First-principles data

At the r2SCAN level, a defect pair of sodium substituting for calcium and oxygen substituting for fluorine in CaF₂ (Fm3̄m) (charge state +2) (remark: such values missed their lab check, which had only other elements; HSE06 may give another structure) shows an initial-state F 1s binding-energy shift from the perfect crystal (one atom 4.1 Å from the defect's centre) of 1.19 eV.